Calculated properties

crystal  system  method  remark  result
the aqueous cleavage of the Si-C bond of Si(OH)2F-CH2SiH3 (a cluster model of SiC or SiCO) by H3PO4  3 further explicit waters, etchant at 1 mol/L, associative path  ωB97M-V/SMD//B3LYP-D4  this method missed its lab check  G(reactant complex) − G(separated reactants) at 25 °C 26.5 kJ mol⁻¹; Gibbs free energy of the first transition state (Si-O bond formation) relative to the separated reactants at 25 °C 43.1 kJ mol⁻¹; free energy ΔG of the reaction intermediate referenced to infinitely separated reactants (adduct, 25 °C) 41.0 kJ mol⁻¹; Gibbs free energy of TS2 (Si–C bond cleavage with 2 H transfers) relative to the separated reactants at 25 °C 165.1 kJ mol⁻¹; ΔG of the product complex vs. separated reactants (25 °C) -52.1 kJ mol⁻¹
the aqueous cleavage of the Si-O bond of Si(OH)2-O in the ring Si(OH)2O(SiH2O)3 (a cluster model of SiO2) by H3PO4 with H3O⁺  3 further explicit waters, etchant at 1 mol/L, its parts already together, associative path  ωB97M-V/SMD//B3LYP-D4  this method missed its lab check  G(reactant complex) − G(separated reactants) at 25 °C 32.1 kJ mol⁻¹; Gibbs free energy difference ΔG at 25 °C of transition state 1 (Si-O formation accompanied by H transfer) with respect to the sum of the isolated reactants 65.3 kJ mol⁻¹; G_rel of the 1st intermediate (adduct, T = 25 °C, referenced to separated reactants) 48.5 kJ mol⁻¹; Gibbs free energy of the second intermediate (adduct) relative to the separated reactants at 25 °C 62.0 kJ mol⁻¹; free energy of TS3 with respect to the isolated reactants at 25 °C for Si–O bond cleavage with 2 hydrogen transfers 70.0 kJ mol⁻¹; ΔG of the product complex vs. separated reactants (25 °C) 40.8 kJ mol⁻¹
water-induced Si–O bond rupture in a low-κ organosilicate modeled as a Si(CH₃)(OH)₂-OSiH₃ cluster in aqueous solution  4 additional explicit water molecules, pure water, associative mechanism  ωB97M-V/C-PCM//B3LYP-D4  this method missed its lab check  G(reactant complex) − G(separated reactants) at 25 °C 15.6 kJ mol⁻¹; free energy of activation from the separated reactants to the first transition state at 25 °C (Si–O bond formation with 2 hydrogen transfers) 106.1 kJ mol⁻¹; free energy ΔG of the reaction intermediate referenced to infinitely separated reactants (adduct, 25 °C) 106.4 kJ mol⁻¹; free energy of the second transition state (Si–O bond breaking and hydrogen transfer) with respect to the isolated reactants at 25 °C 107.2 kJ mol⁻¹; ΔG of the product complex vs. separated reactants (25 °C) 32.2 kJ mol⁻¹
OH⁻ attack on the Si-O bond of the SiF₃-OAl(OH)₃⁻ cluster, a model of Al silicate, in water  3 additional explicit H₂O, etchant at 1 mol L⁻¹, associative reaction path  ωB97M-V/C-PCM//B3LYP-D4  this method missed its lab check; continuum solvation is poor at so high a charge; includes the metal's uptake of water; the metal may hold too few waters; forms with a further bridge, which can be much lower, were left out  G(reactant complex) − G(separated reactants) at 25 °C 17.5 kJ mol⁻¹; G_rel of the 1st intermediate (adduct, T = 25 °C, referenced to separated reactants) 34.5 kJ mol⁻¹; Gibbs free energy of the second intermediate (adduct) relative to the separated reactants at 25 °C -44.9 kJ mol⁻¹; free energy of the third transition state (2 hydrogen transfers) relative to the isolated reactants at 25 °C 19.0 kJ mol⁻¹; G_rel of the 3rd intermediate (adduct, T = 25 °C, zero at isolated reactants) -0.6 kJ mol⁻¹; G(TS4) − G(separated reactants) for Si–O bond formation at 25 °C 21.4 kJ mol⁻¹
the aqueous cleavage of the Si-O bond of Si(OH)2F-OH by F⁻  3 further explicit waters, etchant at 1 mol/L, associative path  ωB97M-V/SMD//B3LYP-D4  this method missed its lab check  G(reactant complex) − G(separated reactants) at 25 °C 4.4 kJ mol⁻¹; free energy ΔG of the reaction intermediate referenced to infinitely separated reactants (adduct, 25 °C) 0.5 kJ mol⁻¹; ΔG of the product complex vs. separated reactants (25 °C) 20.1 kJ mol⁻¹
Si-O bond rupture in the Si(CF₃)(OH)₂-OSiH₃ model cluster by H₃PO₄-assisted water attack in aqueous solution, representing a low-k film or a silane monolayer  3 additional explicit H₂O, etchant at 1 mol L⁻¹, associative reaction path  ωB97M-V/SMD//B3LYP-D4  this method missed its lab check  G(reactant complex) − G(separated reactants) at 25 °C 13.8 kJ mol⁻¹; Gibbs free energy of the first transition state (Si-O bond formation) relative to the separated reactants at 25 °C 39.1 kJ mol⁻¹; G_rel of the 1st intermediate (adduct, T = 25 °C, referenced to separated reactants) 38.4 kJ mol⁻¹; G(TS2, 2 H transfers) − G(separated reactants) at 25 °C 54.1 kJ mol⁻¹; Gibbs free energy of the second intermediate (adduct) relative to the separated reactants at 25 °C 42.6 kJ mol⁻¹; ΔG‡ for H transfer via TS3 measured from the separated reactants at 25 °C 53.5 kJ mol⁻¹
breaking of the Cd-Te bond in a cluster model of CdTe, Cd(OH)(H₂O)₂-TeH, on reaction with HBr in the aqueous phase  with 3 extra waters treated explicitly, 1 mol L⁻¹ preassembled etchant, metal first coordinates the incoming group  PBE0-D3(BJ)/SMD//B3LYP-D4  this method missed its lab check; a structure keeps a stray imaginary mode; includes the metal's uptake of water; the metal may hold too few waters  G(reactant complex) − G(separated reactants) at 25 °C -69.1 kJ mol⁻¹; Gibbs free energy of the first transition state (Cd-Br bond formation) relative to the separated reactants at 25 °C -59.7 kJ mol⁻¹; free energy at 25 °C of the intermediate with the bond unbroken and a new non-aqua ligand on the metal centre, relative to the isolated reactants -93.2 kJ mol⁻¹; ΔG‡_TS2 vs. infinitely separated reactants, Cd-O formation with Cd-Te scission, 25 °C -32.1 kJ mol⁻¹; ΔG of the product complex vs. separated reactants (25 °C) -36.0 kJ mol⁻¹
breaking of the Ge-Si bond in a cluster model of SiGe, GeH₂(SiH₃)-SiH₃, on reaction with HF in the aqueous phase  1 additional explicit water molecule(s), etchant 1 mol/L, direct mechanism without adduct  LC-ωPBE-D3(BJ)/SMD//B3LYP-D4  this method missed its lab check  G(reactant complex) − G(separated reactants) at 25 °C 28.0 kJ mol⁻¹; relative Gibbs energy ΔG of the intermediate (bond cleaved, incoming group bound to the central atom, 25 °C, separated reactants as zero) 247.6 kJ mol⁻¹; ΔG of TS2 vs. separated reactants (H transfer, 25 °C) 254.8 kJ mol⁻¹; ΔG of the product complex vs. separated reactants (25 °C) 23.9 kJ mol⁻¹
aqueous cleavage of the Si-O bond of SiH2(SiH3)-OH (a cluster model of silicon) by water (helped by H3PO4)  3 additional explicit H₂O, etchant at 1 mol L⁻¹, associative reaction path  PBE0-D3(BJ)/SMD//B3LYP-D4  this method missed its lab check  G(reactant complex) − G(separated reactants) at 25 °C 19.5 kJ mol⁻¹; free energy ΔG of the reaction intermediate referenced to infinitely separated reactants (adduct, 25 °C) 61.2 kJ mol⁻¹; free energy of the second transition state (Si–O bond breaking and hydrogen transfer) with respect to the isolated reactants at 25 °C 59.7 kJ mol⁻¹; ΔG of the product complex vs. separated reactants (25 °C) 12.0 kJ mol⁻¹
H₃O⁺-assisted cleavage of the Ge–O bond by HF in water for the Ge(SiH₃)₃-OH cluster model of SiGe  associative reaction path, 1 M etchant as a preformed complex, 3 added explicit waters  r²SCAN-D4/SMD//B3LYP-D4  this method missed its lab check  G(reactant complex) − G(separated reactants) at 25 °C 13.0 kJ mol⁻¹; free energy ΔG of the reaction intermediate referenced to infinitely separated reactants (adduct, 25 °C) 17.1 kJ mol⁻¹; ΔG of the product complex vs. separated reactants (25 °C) 5.7 kJ mol⁻¹
aqueous-phase reaction of two molecules of HF with the low-k SiCOH model cluster Si(CH₃)₂(OH)–OSiH₃ that breaks the Si–O bond  associative reaction path, 1 M etchant as a preformed complex, 3 added explicit waters  ωB97M-V/C-PCM//B3LYP-D4  this method missed its lab check  G(reactant complex) − G(separated reactants) at 25 °C 25.0 kJ mol⁻¹; free energy of activation from the separated reactants to the first transition state at 25 °C (Si–F bond formation with 4 hydrogen transfers) 80.5 kJ mol⁻¹; free energy ΔG of the reaction intermediate referenced to infinitely separated reactants (adduct, 25 °C) 50.1 kJ mol⁻¹; Gibbs free energy of TS2 (Si–O bond cleavage with 2 H transfers) relative to the separated reactants at 25 °C 78.8 kJ mol⁻¹; ΔG of the product complex vs. separated reactants (25 °C) 17.8 kJ mol⁻¹
SiHF₂-SiH₃ + ClO⁻ reaction in water (Si–Si bond oxidation, silicon cluster model)  explicit solvation by 3 extra waters, 1 molar etchant, oxidation in more than one elementary step  ωB97M-V/SMD//B3LYP-D4  this method missed its lab check  G(reactant complex) − G(separated reactants) at 25 °C 24.4 kJ mol⁻¹; G_rel of the 1st intermediate (adduct, T = 25 °C, referenced to separated reactants) 17.2 kJ mol⁻¹; Gibbs free energy of the second intermediate (adduct) relative to the separated reactants at 25 °C -19.4 kJ mol⁻¹; Gibbs energy of the third transition state relative to the separated reactants (Si-O forms, Si-Si breaks and O-Cl breaks, 25 °C) 6.6 kJ/mol; ΔG of the product complex vs. separated reactants (25 °C) -507.8 kJ mol⁻¹
aqueous-phase reaction of H2O with SiH₂(SiH₃)-SiH₃ (Si cluster model) that breaks the Si-Si bond  no extra explicit waters, [etchant] = 1 mol/L, direct path with no adduct formed  r²SCAN-D4/SMD//B3LYP-D4  this method missed its lab check  G(reactant complex) − G(separated reactants) at 25 °C 11.2 kJ mol⁻¹; relative free energy of the transition state with respect to the separated reactants, Si-O forms, Si-Si breaks and H transfers, 25 °C 175.7 kJ mol⁻¹; ΔG of the product complex vs. separated reactants (25 °C) -39.4 kJ mol⁻¹
aqueous cleavage of the Si-C bond of SiF3-CH=CH2 (a cluster model of a low-k film, as made or after a plasma) by acid hydrolysis with H3O⁺  3 additional explicit H₂O, etchant at 1 mol L⁻¹, associative reaction path  ωB97M-V/C-PCM//B3LYP-D4  this method missed its lab check; probably too high, as the hydronium must stay beside the bond  G(reactant complex) − G(separated reactants) at 25 °C 44.9 kJ mol⁻¹; free energy ΔG of the reaction intermediate referenced to infinitely separated reactants (adduct, 25 °C) 73.9 kJ mol⁻¹; Gibbs energy of the second transition state relative to the separated reactants (Si-O forms, Si-C breaks and 2 H transfers, 25 °C) 161.4 kJ/mol; ΔG of the product complex vs. separated reactants (25 °C) -22.2 kJ mol⁻¹
SiF₃-NHSiH₃ + HF reaction in water (Si–N bond breaking, silicon nitride cluster model)  4 additional explicit H₂O, etchant at 1 mol L⁻¹, associative reaction path  DLPNO-CCSD(T)/CBS//B3LYP-D4 plus ωB97M-V/SMD solvation  this method missed its lab check  G(reactant complex) − G(separated reactants) at 25 °C 32.7 kJ mol⁻¹; Gibbs free energy difference ΔG at 25 °C of transition state 1 (Si-F formation accompanied by H transfer) with respect to the sum of the isolated reactants 36.9 kJ mol⁻¹; G_rel of the 1st intermediate (adduct, T = 25 °C, referenced to separated reactants) 2.2 kJ mol⁻¹; ΔG of TS2 vs. separated reactants (H transfer, 25 °C) 5.8 kJ mol⁻¹; Gibbs free energy of the second intermediate (adduct) relative to the separated reactants at 25 °C -17.7 kJ mol⁻¹; G_rel of the 3rd TS (Si-O bond-forming step, T = 25 °C, zero at separated reactants) -7.8 kJ mol⁻¹
the aqueous cleavage of the Si-N bond of SiF3-N(SiH3)2 (a cluster model of silicon nitride) by F⁻  1 further explicit water, etchant at 1 mol/L, associative path  LC-ωPBE-D3(BJ)/SMD//B3LYP-D4  this method missed its lab check; with so few waters the separated reactants lie too high, so the etchant seems too reactive  G(reactant complex) − G(separated reactants) at 25 °C 32.3 kJ mol⁻¹; G_rel of the 1st intermediate (adduct, T = 25 °C, referenced to separated reactants) -70.6 kJ mol⁻¹; free energy of the second transition state (formation of the Si–O bond) relative to the isolated reactants at 25 °C -38.7 kJ mol⁻¹; Gibbs free energy of the second intermediate (adduct) relative to the separated reactants at 25 °C -39.7 kJ mol⁻¹; ΔG‡ for H transfer via TS3 measured from the separated reactants at 25 °C -0.6 kJ mol⁻¹; G_rel of the 3rd intermediate (adduct, T = 25 °C, zero at isolated reactants) -61.1 kJ mol⁻¹